Computed values

At the optB88-vdW level, Sc₃Hf₂ZrIr₆ (space group Cmmm, #65) (remark: doubtful: it includes the strain energy of another functional's geometry) shows a mixing enthalpy with respect to P4/mmm ScHfIr₂ and P4/mmm ScZrIr₂ of 1.558 meV atom⁻¹.